DFT results

Q: What does PBE give for Co substituting for Ni (16-fold site) in ZrNi5 in F-43m (1 in 20) (remark: doubtful: it includes the strain energy of another functional's geometry)?
A: The ΔE_sub is 0.40 eV.

Task: estimate the r2SCAN result for GeSi₃ in Pmma.
Answer: a 3.884 Å, unit-cell edge length b 3.884 Å, lattice parameter c 10.97 Å, D_calc 3.148 g/cm3, average nearest-neighbor distance 2.368 Å and smallest separation between two non-hydrogen atoms 2.357 Å

Task: estimate the PBE0@PBE result for the (010) SnSiO₄ surface in Cmmm (film thickness 6.4 Å).
Answer: conduction band minimum below the vacuum level 5.20 eV

Q: What does PW91 give for a gallium substitutional on carbon (GaC) in carbon dioxide in P3₁21 (1 of 9 replaced)?
A: The total spin magnetic moment of the cell is 0.994 μ_B and the maximum site-projected spin moment is 0.131 μ_B.

Q: What does PBEsol give for nickel silicide (Ni₇Si₄) in P-6m2?
A: The a is 3.822 Å and the lattice parameter c is 9.697 Å.

Q: What does PBE give for a film with its surfaces parallel to the (101) planes of barium zinc arsenide (BaZn₂As₂) (ca. 8 Å thick, in the ordered crystal's own setting, outermost As sites occupied by P)?
A: The ionisation energy is 4.44 eV.

Task: estimate the HSE06@PBE result for the (11-20) surface of AlB2N3 in P3m1 (8.2 Å film).
Answer: ionisation energy 6.22 eV

Task: estimate the LDA result for a film with its surfaces parallel to the (100) planes of dicopper antimonide (thickness of about 8 Å, with substitution of the outermost Cu by Ag).
Answer: E_vac − EF 4.80 eV

Task: estimate the PBE result for B₄AlAs₅ in Imm2.
Answer: formation energy from the elements 0.01 eV atom⁻¹

Q: What does HSE06 give for ZrVS4 in Pc?
A: The maximum site-projected spin moment is 1.347 μ_B.

Task: estimate the PBE result for YSc₂Al₂GaN₆ in C2.
Answer: average distance between Sc and its 6 nearest neighbours 2.236 Å and average distance between Al and its 6 nearest neighbours 2.152 Å

Task: estimate the PBEsol result for InGaSTe in Pmn21.
Answer: minimum optical phonon frequency ω_min at the Γ point (imaginary modes negative) 41.92 cm^-1

Q: What does MACE-MPA-0 (machine-learned potential) give for NaLiTaNbO₆ in R3?
A: The average volume per atom is 11.8 Å^3/atom.

Task: estimate the PBEsol result for Cd₆Se₃Te₂S in Cm.
Answer: formation energy from the elements -0.50 eV atom⁻¹

Task: estimate the r2SCAN result for Sc substituting for Hf (site 2 of 3) in Hf5Zr in P-6m2 (1 in 20).
Answer: DOS near EF (about ±0.4 eV) 0.754 states/eV per atom

Q: What does r2SCAN give for a neutral ruthenium-site vacancy (VRu) (site 2 of 3) in Ru₃Ir₅ intermetallic in Amm2 (32-atom supercell)?
A: The DOS near EF (about ±0.4 eV) is 0.979 states/eV per atom.

Q: What does PBEsol give for the (100) surface of Nb3B2 in P4/mbm (6.2 Å film)?
A: The γ_surf is 3.47 J/m^2.

Task: estimate the LDA result for the (100) face of PtNi₂ intermetallic in I4/mmm (film thickness 4.0 Å) (remark: doubtful: the cell's symmetry or starting geometry may have kept it from a lower structure).
Answer: E_vac − EF 5.21 eV

Task: estimate the PBE result for the (110) rock salt lanthanum antimonide surface in Fm-3m (film thickness 4.6 Å).
Answer: ionisation energy 3.87 eV

Task: estimate the MACE-MPA-0 (machine-learned potential) result for FeCoNi in Imm2.
Answer: formation energy from the elements 0.01 eV atom⁻¹

Q: What does PBE+D3(BJ) give for a nanosheet of Td-tantalum iridium telluride (thickness 1 layer)?
A: The cleavage energy Ecl is 0.60 J/m^2.

Q: What does PBEsol give for a film with its surfaces parallel to the (11-20) planes of gallium aluminum antimonide (GaAl₂Sb₃) (~9 Å slab cut parallel to {110} of the cubic parent structure, with As occupying the outermost Sb sites)?
A: The average nearest-neighbor distance is 2.524 Å, the separation of the outermost nuclei along the surface normal is 6.586 Å and the distance from a substituent to the closest unsubstituted atom of the slab is 2.456 Å.

Q: What does PBE+rVV10L give for the (001) rock salt hafnium nitride surface (film thickness 9.1 Å)?
A: The DOS near EF (about ±0.2 eV) is 0.455 states/eV per atom.

Q: What does PET-OMat-S (machine-learned potential) give for Cd₃Hg₃SeS₂Te₃ in Cm?
A: The bulk elastic modulus is 38 GPa.